Simulation summary

Crystal & Symmetry & Theory & Result \\
\hline
Li2InAlS4 & I-4 & MACE-MPA-0 (machine-learned potential) & c44 33.41 GPa; max. Γ phonon freq. (computed cell) 404.9 cm^-1; polycrystalline Poisson's ratio ν (Hill average) 0.283; longitudinal acoustic velocity (polycrystalline average) 5.151 km s⁻¹; polycrystalline transverse sound velocity 2.832 km s⁻¹; ΘD (elastic) 336.7 K \\
La3AuGa2 & P4/mmm, no. 123 & PET-OMat-S (machine-learned potential) & c44 27.23 GPa; polycrystalline Poisson's ratio ν (Hill average) 0.321; longitudinal acoustic velocity (polycrystalline average) 3.277 km s⁻¹; polycrystalline transverse sound velocity 1.683 km s⁻¹; ΘD (elastic) 187.2 K \\
AuIn2Ga & R3m, no. 160 & PET-OMAD-S (machine-learned potential) & c44 6.98 GPa; polycrystalline Poisson's ratio ν (Hill average) 0.439; longitudinal acoustic velocity (polycrystalline average) 2.708 km s⁻¹; polycrystalline transverse sound velocity 0.891 km s⁻¹; ΘD (elastic) 106.4 K \\
Mg2CuGaSe4 & I-42m & PET-OMat-S (machine-learned potential) & c44 27.50 GPa; polycrystalline Poisson's ratio ν (Hill average) 0.319; longitudinal acoustic velocity (polycrystalline average) 4.375 km s⁻¹; polycrystalline transverse sound velocity 2.256 km s⁻¹; ΘD (elastic) 258.2 K \\
In5PAs3Sb & R3m, no. 160 & PET-OMat-S+D3(BJ) (machine-learned potential) & c44 20.95 GPa; polycrystalline Poisson's ratio ν (Hill average) 0.300; hardness (Vickers, empirical estimate) 3.564 GPa; longitudinal acoustic velocity (polycrystalline average) 3.908 km s⁻¹; polycrystalline transverse sound velocity 2.088 km s⁻¹; ΘD (elastic) 225.5 K \\
NaRhTe2 & R-3m, no. 166 & PET-MAD-S 1.6 (machine-learned potential) & c44 15.05 GPa; polycrystalline Poisson's ratio ν (Hill average) 0.301; longitudinal acoustic velocity (polycrystalline average) 3.334 km s⁻¹; polycrystalline transverse sound velocity 1.780 km s⁻¹; ΘD (elastic) 202.2 K \\
CuAl2AsS2 & I-4m2 & PET-OMAD-S (machine-learned potential) & c44 43.47 GPa; polycrystalline Poisson's ratio ν (Hill average) 0.323; longitudinal acoustic velocity (polycrystalline average) 5.846 km s⁻¹; polycrystalline transverse sound velocity 2.993 km s⁻¹; ΘD (elastic) 370.6 K \\
La2Pt & I4/mcm & PET-OMat-S (machine-learned potential) & c44 6.77 GPa; polycrystalline Poisson's ratio ν (Hill average) 0.382; longitudinal acoustic velocity (polycrystalline average) 2.870 km s⁻¹; polycrystalline transverse sound velocity 1.254 km s⁻¹; ΘD (elastic) 136.9 K \\
In2Al2PBi3 & P-4m2, no. 115 & r²SCAN & c44 30.52 GPa; polycrystalline Poisson's ratio ν (Hill average) 0.281; longitudinal acoustic velocity (polycrystalline average) 3.578 km s⁻¹; polycrystalline transverse sound velocity 1.975 km s⁻¹; ΘD (elastic) 206.6 K \\
CaAlSi & P4/nmm, no. 129 & PET-OMat-S (machine-learned potential) & c44 29.90 GPa; polycrystalline Poisson's ratio ν (Hill average) 0.268; longitudinal acoustic velocity (polycrystalline average) 5.732 km s⁻¹; polycrystalline transverse sound velocity 3.227 km s⁻¹; ΘD (elastic) 386.2 K \\
LiCuS & F-43m & SG4 & c44 51.28 GPa; polycrystalline Poisson's ratio ν (Hill average) 0.257; longitudinal acoustic velocity (polycrystalline average) 5.752 km s⁻¹; polycrystalline transverse sound velocity 3.289 km s⁻¹; ΘD (elastic) 455.2 K \\
Sr3ZnIn2 & P4/mmm, no. 123 & PET-OMat-S (machine-learned potential) & c44 24.36 GPa; polycrystalline Poisson's ratio ν (Hill average) 0.235; longitudinal acoustic velocity (polycrystalline average) 3.265 km s⁻¹; polycrystalline transverse sound velocity 1.921 km s⁻¹; ΘD (elastic) 198.3 K \\
TiOsCoGa & F-43m, no. 216 & GGA-PBEsol & c44 122.7 GPa; polycrystalline Poisson's ratio ν (Hill average) 0.298; longitudinal acoustic velocity (polycrystalline average) 5.713 km s⁻¹; polycrystalline transverse sound velocity 3.064 km s⁻¹; ΘD (elastic) 432.8 K \\
ordered CdS0.2Se0.8 & R3m, no. 160 & PET-OMat-S (machine-learned potential) & c44 13.41 GPa; polycrystalline Poisson's ratio ν (Hill average) 0.347; longitudinal acoustic velocity (polycrystalline average) 3.579 km s⁻¹; polycrystalline transverse sound velocity 1.732 km s⁻¹; ΘD (elastic) 188.3 K \\
HfZrV2Si2 & I4mm & PET-MAD-S 1.6 (machine-learned potential) & c44 100.2 GPa; polycrystalline Poisson's ratio ν (Hill average) 0.284 \\
GdOH & P4/nmm & GGA-PBEsol & c44 90.34 GPa; max. atomic spin moment ms 6.861 μB; polycrystalline Poisson's ratio ν (Hill average) 0.235; longitudinal acoustic velocity (polycrystalline average) 5.465 km s⁻¹; polycrystalline transverse sound velocity 3.214 km s⁻¹; ΘD (elastic) 476.8 K \\